Simulation summary

Q: What does SevenNet-0+D3(BJ) (machine-learned potential) give for InGaS2Se (Cmc2_1)?
A: The bulk modulus is 33 GPa.

Q: What does HSE06 give for In3NAs2 (P3m1) (biaxial ε_∥ = +2%, (10-10) plane)?
A: The density of states within about 0.2 eV of the Fermi level is 0.084 states/eV per atom, the energy relative to the unstrained cell is 6.869 meV/atom and the mean in-plane stress, positive in tension is 2.266 GPa.

Q: What does HISS+SOC give for WTiSiGe3 (Cm)?
A: The density of states within about 0.2 eV of the Fermi level is 0.244 states/eV per atom.

Q: What does HISS give for VWMo2Si8 (P4/mmm)?
A: The volume is 12.9 Å³ per atom.

Q: What does HSE06 give for CdI2Cl (C2)?
A: The transverse speed of sound in a polycrystal is 0.703 km/s and the elastic Debye temperature is 64.62 K.

Q: What does LDA give for LaTaO4 (P2/c)?
A: The calculated smallest direct gap is 4.131 eV.

Q: What does HSE06 give for YSc3Al4Ge4 (Cm)?
A: The calculated band gap is 0.00 eV.

Task: estimate the HSE06 result for Ge3SeTe2 (P3m1) (biaxial ε_∥ = +1.2%, (0001) plane).
Answer: calculated smallest direct gap 0.968 eV, energy relative to the unstrained cell 2.218 meV/atom and mean in-plane stress, positive in tension 1.137 GPa